monoclinic HfO2 in P21/c, #14, lutetium substituting for hafnium (Lu_Hf), charge 0, spin 1/2, about C1 symmetry, nucleus: Lu with 7 O at 2.14 to 2.33 Å, part of the defect, 2.25 Å from the atom with the most spin | DD-PBE0 on HSE06 geometries (remark: a lower, rearranged state exists) | net spin on the atom (in its Voronoi cell): -0.002 electrons